Simulation summary

amorphous InGaZnO_x (In/Ga/Zn molar ratio 10/1/1), O atom (bonded to 3 In; 3.56 Å from the defect) at an O vacancy with one H 3.6 Å away (charge -1; as H on metal; the missing O was bonded to 3 In and 1 Zn; the metals nearest to the vacant site are In at 1.7 Å, In at 2.0 Å, In at 2.3 Å, In at 3.5 Å and In at 3.9 Å) | r²SCAN (remark: such values missed their lab check; a learned potential made the glass; it may ionize in a larger cell; metals trap two of the electrons, and in HSE06 such forms are almost never as stable as charge +1) | quadrupole coupling C_Q of ¹⁷O: -5.07 MHz | field-gradient asymmetry η: 0.78
amorphous InGaZnO_x (In/Ga/Zn molar ratio 1/2/1), O atom (neighbours Ga at 1.85 Å (which has 4 O), Ga at 1.86 Å (4 O), Zn at 2.03 Å (4 O); 3.43 Å from the defect) at an O vacancy (charge 0; the missing O was bonded to 1 In, 1 Ga and 1 Zn; nearest metals In at 1.3 Å, Ga at 1.7 Å, Zn at 3.2 Å, In at 3.4 Å and Zn at 3.5 Å) | HSE06 on r2SCAN geometries (remark: such values missed their lab check; a learned potential made the glass; includes a lasting rearrangement of the glass) | quadrupole coupling C_Q of ¹⁷O: 5.54 MHz | field-gradient asymmetry η: 0.50
amorphous InGaZnO_x (In/Ga/Zn molar ratio 1/3/2), O atom (bonded to 1 Ga and 3 Zn; 3.01 Å from the defect) at an O vacancy with one H 2.1 Å away (charge -1; as H on metal; the missing O was bonded to 1 In, 1 Ga and 1 Zn; the metals nearest to the vacant site are Zn at 1.5 Å, Ga at 1.6 Å, In at 2.4 Å, Ga at 3.1 Å and Zn at 3.3 Å) | LAK on r2SCAN geometries (remark: such values missed their lab check; a learned potential made the glass; the structure isn't a minimum in HSE06; metals trap two of the electrons, and in HSE06 such forms are almost never as stable as charge +1) | quadrupole coupling C_Q of ¹⁷O: -3.35 MHz
amorphous InGaZnO_x (In/Ga/Zn molar ratio 5/1/6), O atom (bonded to 1 In and 3 Zn; 2.82 Å from the defect) at two interstitial H from a split H2 (charge 0; as one H on metal and a hydroxyl; the metals nearest to either H are Zn at 1.7 Å, Zn at 1.8 Å, In at 2.7 Å, Zn at 2.7 Å and Zn at 2.7 Å) | HSE06 on r2SCAN geometries (remark: such values missed their lab check; a learned potential made the glass) | quadrupole coupling C_Q of ¹⁷O: -2.41 MHz
amorphous In-Zn-O with In:Zn = 5:1, O atom (bonded to 3 In and 1 Zn; 2.63 Å from the defect) at interstitial H (charge +1; as a hydroxyl; nearest metals Zn at 2.3 Å, In at 2.4 Å, In at 2.4 Å, In at 2.6 Å and In at 3.7 Å) | HSE06 on r2SCAN geometries (remark: such values missed their lab check; a learned potential made the glass) | quadrupole coupling C_Q of ¹⁷O: 2.93 MHz
amorphous In-Ga-O with In:Ga = 1:5, O atom (of a hydroxyl; neighbours Ga at 1.88 Å (which has 5 O), Ga at 1.95 Å (4 O); H at 0.993 Å; 0.99 Å from the defect) at an O vacancy with two H 4.0 and 5.8 Å away (charge +2; as one H on metal and a hydroxyl; the missing O was bonded to 3 Ga; the metals nearest to the vacant site are Ga at 2.1 Å, Ga at 2.2 Å, Ga at 2.6 Å, Ga at 2.8 Å and Ga at 3.0 Å) | HSE06 on r2SCAN geometries (remark: such values missed their lab check; a learned potential made the glass; includes a lasting rearrangement of the glass; the sign means little, as η is near 1) | quadrupole coupling C_Q of ¹⁷O: 4.93 MHz | field-gradient asymmetry η: 0.91
amorphous InGaZnO_x (In/Ga/Zn molar ratio 3/1/2), O atom (neighbours Zn at 1.97 Å (which has 4 O), In at 2.10 Å (6 O), In at 2.19 Å (4 O), In at 2.42 Å (7 O); 3.58 Å from the defect) at an O vacancy (charge 0; the missing O was bonded to 3 In and 1 Ga; nearest metals In at 1.9 Å, In at 2.1 Å, In at 2.3 Å, Ga at 2.9 Å and Zn at 3.3 Å) | r²SCAN (remark: such values missed their lab check; a learned potential made the glass) | quadrupole coupling C_Q of ¹⁷O: 2.29 MHz | field-gradient asymmetry η: 0.49
amorphous InGaZnO_x (In/Ga/Zn molar ratio 2/3/1), O atom (bonded to 3 In and 1 Ga; to 2 In and 1 Ga without the defect; 2.76 Å from the defect) at interstitial H (charge -1; as a hydroxyl; nearest metals Ga at 2.5 Å, In at 2.7 Å, In at 2.8 Å, In at 3.0 Å and Ga at 3.0 Å) | LAK on r2SCAN geometries (remark: such values missed their lab check; a learned potential made the glass; it may ionize in a larger cell; metals trap two of the electrons, and in HSE06 such forms are almost never as stable as charge +1) | quadrupole coupling C_Q of ¹⁷O: -2.77 MHz
amorphous In-Ga-O with In:Ga = 1:2, O atom (bonded to 1 In and 2 Ga; 3.85 Å from the defect) at interstitial H (charge -1; as a hydroxyl; nearest metals Ga at 2.3 Å, In at 2.5 Å, In at 2.5 Å, In at 2.8 Å and Ga at 3.1 Å) | r²SCAN (remark: such values missed their lab check; a learned potential made the glass; metals trap two of the electrons, and in HSE06 such forms are almost never as stable as charge +1; includes a lasting rearrangement of the glass) | quadrupole coupling C_Q of ¹⁷O: -5.39 MHz | field-gradient asymmetry η: 0.88
amorphous InGaZnO_x (In/Ga/Zn molar ratio 1/3/6), O atom (neighbours Ga at 1.84 Å (which has 4 O), Zn at 1.91 Å (4 O), Zn at 1.96 Å (4 O); 3.57 Å from the defect) at an O vacancy holding one H (charge -1; as H on metal; the missing O was bonded to 2 Ga and 1 Zn; nearest metals Ga at 1.7 Å, Zn at 1.9 Å, Ga at 2.5 Å, Zn at 3.2 Å and Ga at 3.3 Å) | LAK on r2SCAN geometries (remark: such values missed their lab check; a learned potential made the glass; it may ionize in a larger cell; metals trap two of the electrons, and in HSE06 such forms are almost never as stable as charge +1) | quadrupole coupling C_Q of ¹⁷O: 2.84 MHz | field-gradient asymmetry η: 0.19
amorphous InGaZnO_x (In/Ga/Zn molar ratio 5/1/3), O atom (bonded to 3 In and 1 Zn at 2.00 to 2.25 Å), defect-free, quenched sample 5 | HSE06 on r2SCAN geometries (remark: such values missed their lab check; a learned potential made the glass) | quadrupole coupling C_Q of ¹⁷O: 5.05 MHz
a-InGaZnO₄ cooled at a rate of 3 × 10¹² K/s, O atom (bonded to 1 In and 2 Ga; 2.96 Å from the defect) at an O vacancy (charge 0; the missing O was bonded to 1 In, 1 Ga and 1 Zn; nearest metals Zn at 1.5 Å, In at 1.6 Å, Ga at 2.6 Å, Ga at 3.3 Å and In at 3.7 Å) | r²SCAN (remark: such values missed their lab check; a learned potential made the glass; the sign means little, as η is near 1) | quadrupole coupling C_Q of ¹⁷O: -4.32 MHz | field-gradient asymmetry η: 0.91
amorphous In-Zn oxide (In:Zn = 1:5), O atom (bonded to 4 Zn at 1.99 to 2.03 Å), defect-free, quenched sample 3 | r²SCAN (remark: such values missed their lab check; a learned potential made the glass) | quadrupole coupling C_Q of ¹⁷O: 2.40 MHz | field-gradient asymmetry η: 0.73
amorphous In-Ga-O with In:Ga = 2:1, O atom (bonded to 2 In and 1 Ga; 3.56 Å from the defect) at interstitial H (charge -1; as H on metal; nearest metals In at 1.8 Å, In at 2.0 Å, In at 3.0 Å, In at 3.4 Å and Ga at 3.5 Å) | HSE06 on r2SCAN geometries (remark: such values missed their lab check; a learned potential made the glass; usually not the lowest form at this charge; includes a lasting rearrangement of the glass) | quadrupole coupling C_Q of ¹⁷O: 5.29 MHz
amorphous In-Zn-O with In:Zn = 1:2, O atom (bonded to 1 In and 3 Zn; 2.84 Å from the defect) at an O vacancy holding one H (charge -1; as H on metal; the missing O was bonded to 4 Zn; nearest metals Zn at 1.8 Å, Zn at 1.8 Å, Zn at 2.0 Å, Zn at 2.1 Å and Zn at 2.9 Å) | r²SCAN (remark: such values missed their lab check; a learned potential made the glass; it may ionize in a larger cell; metals trap two of the electrons, and in HSE06 such forms are almost never as stable as charge +1) | quadrupole coupling C_Q of ¹⁷O: -2.21 MHz | field-gradient asymmetry η: 0.72
amorphous Ga-Zn-O with Ga:Zn = 1:5, O atom (bonded to 2 Ga and 2 Zn; 3.18 Å from the defect) at an O vacancy (charge +2; the missing O was bonded to 1 Ga and 2 Zn; nearest metals Zn at 1.8 Å, Zn at 1.8 Å, Ga at 2.9 Å, Zn at 3.1 Å and Zn at 3.5 Å) | LAK on r2SCAN geometries (remark: such values missed their lab check; a learned potential made the glass) | quadrupole coupling C_Q of ¹⁷O: 1.02 MHz
amorphous Ga-Zn-O with Ga:Zn = 5:1, O atom (bonded to 3 Ga; 3.38 Å from the defect) at interstitial H (charge -1; as a hydroxyl; nearest metals Ga at 2.3 Å, Ga at 2.3 Å, Zn at 3.0 Å, Ga at 3.0 Å and Ga at 3.1 Å) | LAK on r2SCAN geometries (remark: such values missed their lab check; a learned potential made the glass; the structure isn't a minimum in HSE06; metals trap two of the electrons) | quadrupole coupling C_Q of ¹⁷O: 5.32 MHz
amorphous In-Ga-O with In:Ga = 3:1, O atom (bonded to 3 In; 2.56 Å from the defect) at interstitial H (charge -1; as H on metal; nearest metals In at 1.8 Å, In at 1.9 Å, Ga at 2.8 Å, In at 3.1 Å and In at 3.4 Å) | r²SCAN (remark: such values missed their lab check; a learned potential made the glass; usually not the lowest form at this charge) | quadrupole coupling C_Q of ¹⁷O: 3.16 MHz | field-gradient asymmetry η: 0.89
amorphous In-Ga-Zn oxide (In:Ga:Zn = 2:1:2), O atom (bonded to 2 In and 1 Ga; 3.09 Å from the defect) at interstitial H (charge -1; as a hydroxyl; nearest metals Zn at 2.4 Å, In at 2.5 Å, Zn at 2.7 Å, In at 2.9 Å and In at 3.0 Å) | LAK on r2SCAN geometries (remark: such values missed their lab check; a learned potential made the glass; it may ionize in a larger cell; metals trap two of the electrons, and in HSE06 such forms are almost never as stable as charge +1) | quadrupole coupling C_Q of ¹⁷O: 5.89 MHz
amorphous InGaZnO_x (In/Ga/Zn molar ratio 3/2/1), O atom (bonded to 2 In and 1 Ga at 1.83 to 2.20 Å), defect-free, quenched sample 5 | HSE06 on r2SCAN geometries (remark: such values missed their lab check; a learned potential made the glass) | quadrupole coupling C_Q of ¹⁷O: 5.37 MHz
amorphous In-Ga-O with In:Ga = 1:1, O atom (bonded to 2 In and 1 Ga; to 2 In and 2 Ga without the defect; 3.74 Å from the defect) at interstitial H (charge -1; as H on metal; nearest metals In at 1.8 Å, In at 2.0 Å, Ga at 3.1 Å, Ga at 3.5 Å and Ga at 3.7 Å) | r²SCAN (remark: such values missed their lab check; a learned potential made the glass; usually not the lowest form at this charge) | quadrupole coupling C_Q of ¹⁷O: 4.67 MHz | field-gradient asymmetry η: 0.66
amorphous In-Zn-O with In:Zn = 2:1, O atom (bonded to 2 In and 2 Zn; 2.76 Å from the defect) at an O vacancy holding two H (charge 0; as two H on metals; the missing O was bonded to 1 In and 2 Zn; nearest metals Zn at 2.0 Å, In at 2.1 Å, Zn at 2.3 Å, In at 3.4 Å and In at 3.4 Å) | HSE06 on r2SCAN geometries (remark: such values missed their lab check; a learned potential made the glass) | quadrupole coupling C_Q of ¹⁷O: 2.64 MHz
non-crystalline Ga₂O₃, O atom (bonded to 3 Ga; 2.68 Å from the defect) at an O vacancy holding two H (charge 0; as two H on metals; the missing O was bonded to 3 Ga; nearest metals Ga at 1.8 Å, Ga at 1.9 Å, Ga at 2.0 Å, Ga at 2.8 Å and Ga at 3.2 Å) | HSE06 on r2SCAN geometries (remark: such values missed their lab check; a learned potential made the glass) | quadrupole coupling C_Q of ¹⁷O: 4.73 MHz
amorphous InGaZnO_x (In/Ga/Zn molar ratio 2/1/1), O atom (bonded to 1 In and 3 Zn; 3.26 Å from the defect) at interstitial H (charge -1; as a hydroxyl; nearest metals Ga at 2.2 Å, Zn at 2.3 Å, In at 2.4 Å, In at 3.0 Å and In at 3.0 Å) | HSE06 on r2SCAN geometries (remark: such values missed their lab check; a learned potential made the glass; it may ionize in a larger cell; metals trap two of the electrons, and in HSE06 such forms are almost never as stable as charge +1) | quadrupole coupling C_Q of ¹⁷O: 1.70 MHz